Calculated properties

* monoclinic Rb2SrCd2Te4 (C2/m): r²SCAN+rVV10 electron effective mass me* along the b direction 0.19 m_e, electron mass 27° off the [101] direction 0.36 m_e, electron mass 12° off the [10−1] direction 0.69 m_e
* monoclinic SrAgO2 (C2/m): r2SCAN meta-GGA effective mass of electrons in the [101] direction 0.46 m_e, electron effective mass me* along the b direction 0.51 m_e, effective mass mn* for electrons 26° away from the c axis 6.6 m_e
* monoclinic C12H12Cl2GaN (P21): r²SCAN+rVV10 electron effective mass me* along the b direction 1.6 m_e, CB effective mass me* at 6° from the a* direction 10 m_e, effective mass mn* for electrons 6° away from the c axis 33 m_e
* orthorhombic Cs2CaCuBr5 (Cmc21): r²SCAN+rVV10 electron effective mass along [100] 0.29 m_e, me* along c 0.41 m_e, electron effective mass me* along the b direction 0.50 m_e